First-principles data

r2SCAN+rVV10 run on Ag adatom on Cu(100) (remark: this method missed its lab check on metal adatoms) finished: energy of adsorption from the free atom (negative for stable adsorption) = -2.836 eV
RPBE run on a single Mo adatom on W(110) with Ga in a quarter of its top layer (remark: the same calculation in r2SCAN+rVV10 missed its lab check on metal adatoms; the added element's arrangement is assumed) finished: energy of adsorption from the free atom (negative for stable adsorption) = -4.595 eV
DFT (PBEsol) run on a single Pd adatom on two layers of pseudomorphic Pd on Ru(0001) (remark: the same calculation in r2SCAN+rVV10 missed its lab check on metal adatoms; the added element's arrangement is assumed) finished: energy of adsorption from the free atom (negative for stable adsorption) = -3.152 eV
RPBE run on Mo/Mo(211), single adatom (remark: the same calculation in r2SCAN+rVV10 missed its lab check on metal adatoms) finished: energy of adsorption from the free atom (negative for stable adsorption) = -4.872 eV
r2SCAN+rVV10 run on isolated Ir adatom on Ir(111) with 0.25 ML of Mo substituted into the surface layer (remark: this method missed its lab check on metal adatoms; the added element's arrangement is assumed) finished: energy of adsorption from the free atom (negative for stable adsorption) = -6.097 eV
DFT (PBEsol) run on single Co adatom on Ta(110) with Sn in a quarter of its top layer (remark: the same calculation in r2SCAN+rVV10 missed its lab check on metal adatoms; functionals disagree on its spin; the added element's arrangement is assumed) finished: energy of adsorption from the free atom (negative for stable adsorption) = -5.171 eV